Within r2SCAN+rVV10, CaRh2 (space group Fd-3m) (remark: the magnetic order is undecided) is found to have a magnetic moment of 0.15 Bohr magnetons per atom.
Pb15Zr16WO48 (space group P1) was studied in r²SCAN, where its magnetic moment equals 0.00 Bohr magnetons per atom.
Within r2SCAN+rVV10, Ca13Rh2 (space group P-1, No. 2) is found to have a magnetic moment of 0.00 Bohr magnetons per atom.
Within HSE06, platinum(IV) sulfide (PtS2) (space group P-3m1, No. 164) is found to have a magnetic moment of 0.00 Bohr magnetons per atom.
Mg14AgAl (space group P4/mmm, No. 123) was studied in r²SCAN, where its magnetic moment equals 0.00 Bohr magnetons per atom.
TmAuGa2 (space group Cmcm, No. 63) was studied in r²SCAN (remark: 4f moments left out), where its magnetic moment equals 0.00 Bohr magnetons per atom.
niobium tetratelluride (NbTe4) (space group P4/ncc, No. 130) was studied in r2SCAN+rVV10, where its magnetic moment equals 0.00 Bohr magnetons per atom.
Within r²SCAN, Co6Pd5 (space group P-1, No. 2) (remark: the magnetic order is undecided) is found to have a magnetic moment of 1.23 Bohr magnetons per atom.
Within r²SCAN, wolframite-type NiMoO4 (space group P2/c) is found to have a magnetic moment of 0.00 Bohr magnetons per atom.
LiCoN (space group Pnma, No. 62) was studied in r²SCAN, where its magnetic moment equals 0.00 Bohr magnetons per atom.
Within r2SCAN+rVV10, IrAl31Sb8As24 (space group R3m) is found to have a magnetic moment of 0.00 Bohr magnetons per atom.
PdV2O6 (space group C2/c, No. 15) was studied in r2SCAN+U+rVV10, where its magnetic moment equals 0.00 Bohr magnetons per atom.
Within r2SCAN+rVV10, Sr2Ta2O7 (space group Cmcm) is found to have a magnetic moment of 0.00 Bohr magnetons per atom.
Within r2SCAN+rVV10, Tl2SnSb2Te6 (space group P-31m, No. 162) is found to have a magnetic moment of 0.00 Bohr magnetons per atom.
Within r2SCAN+rVV10, CdInAlS4 (space group I-4) is found to have a magnetic moment of 0.00 Bohr magnetons per atom.
Within r²SCAN, ordered In0.5Ga0.5N (space group I-42d, No. 122) is found to have a magnetic moment of 0.00 Bohr magnetons per atom.